crystal	symmetry	experiment	theory	result
Li5MgSbSe2	#44	-	r2SCAN+rVV10	density 3.10 g/cm³; energy above competing phases 47 meV/atom; cohesive energy 3.14 eV/atom
CsBa3Sc12Ge4N9	P4/nmm	-	r2SCAN meta-GGA	density 4.61 g/cm³; energy above competing phases 82 meV/atom; cohesive energy 5.47 eV/atom; states at Fermi level 0.20 per eV per atom
KLa3Te4	#139	-	r2SCAN+rVV10	density 5.76 g/cm³; energy above competing phases 34 meV/atom; cohesive energy 4.71 eV/atom; states at Fermi level 0.48 per eV per atom
MgCdGe2As4	#82	-	r2SCAN+rVV10	density 4.90 g/cm³; energy above competing phases 6 meV/atom; cohesive energy 3.18 eV/atom
K2AgSbTe3	P213	-	r2SCAN+rVV10	density 4.47 g/cm³; energy above competing phases 48 meV/atom; cohesive energy 2.81 eV/atom
Hf2TaWC4	#194	-	r2SCAN meta-GGA	density 13.96 g/cm³; energy above competing phases 32 meV/atom; cohesive energy 8.14 eV/atom; states at Fermi level 0.23 per eV per atom
Zr4Ni4Ge3Si	#215	-	r2SCAN+rVV10	density 7.11 g/cm³; energy above competing phases 17 meV/atom; cohesive energy 5.90 eV/atom
VGa2Al	#139	-	r2SCAN+rVV10	density 6.39 g/cm³; cohesive energy 3.93 eV/atom; states at Fermi level 0.165 per eV per atom
LaYO2(O2)	#11	-	r2SCAN+rVV10	density 5.79 g/cm³; energy above competing phases 93 meV/atom; cohesive energy 6.46 eV/atom
NiO2	Pnma	-	r2SCAN+rVV10	density 5.48 g/cm³; cohesive energy 4.45 eV/atom
Mn3SnGe2	#191	-	r2SCAN meta-GGA	density 6.94 g/cm³; energy above competing phases 82 meV/atom; cohesive energy 3.52 eV/atom; states at Fermi level 0.44 per eV per atom
Hg2CdZnS4	#121	-	r2SCAN+rVV10	density 6.19 g/cm³; energy above competing phases 29 meV/atom; cohesive energy 2.62 eV/atom
ZrFeP	#189	-	r2SCAN meta-GGA	density 6.80 g/cm³; energy above competing phases 22 meV/atom; cohesive energy 5.60 eV/atom; states at Fermi level 0.33 per eV per atom
Rb3AgMg4(PO4)4·4H2O	#1	-	r2SCAN meta-GGA	density 3.34 g/cm³; energy above competing phases 4 meV/atom; cohesive energy 4.66 eV/atom
Cu2MgMn2O6	#12	-	r2SCAN+U	density 4.70 g/cm³; energy above competing phases 57 meV/atom
BaSnAs2	C2/c	-	r2SCAN meta-GGA	density 5.26 g/cm³; energy above competing phases -1 meV/atom; cohesive energy 3.52 eV/atom
Cu2NiIn	Pmmn	-	r2SCAN meta-GGA	density 9.37 g/cm³; energy above competing phases 81 meV/atom; cohesive energy 3.74 eV/atom; states at Fermi level 0.36 per eV per atom
NaBi	#123	density = 6.65 g/cm³ (X-ray)	r2SCAN meta-GGA	density 6.82 g/cm³; energy above competing phases -46 meV/atom; cohesive energy 2.07 eV/atom; states at Fermi level 0.33 per eV per atom
Sr4MgSiTe2Se	#129	-	r2SCAN+rVV10	density 4.26 g/cm³; energy above competing phases 31 meV/atom; cohesive energy 4.03 eV/atom; states at Fermi level 0.01 per eV per atom
Sc3Hf3Ru8Bi2	#221	-	DFT (PBEsol)	density 11.96 g/cm³; energy above competing phases 58 meV/atom; states at Fermi level 0.24 per eV per atom
CdBe4PoTe4	#44	-	r2SCAN+rVV10	density 5.77 g/cm³; cohesive energy 3.31 eV/atom
RaCu2GeSe2S2	#152	-	r2SCAN meta-GGA	density 5.61 g/cm³; energy above competing phases 30 meV/atom; cohesive energy 3.88 eV/atom
Zr2AsN2	#15	-	r2SCAN meta-GGA	density 5.95 g/cm³; energy above competing phases 38 meV/atom; cohesive energy 6.29 eV/atom
LaRh	#63	-	r2SCAN meta-GGA	density 8.51 g/cm³; energy above competing phases 44 meV/atom; cohesive energy 5.45 eV/atom; states at Fermi level 0.34 per eV per atom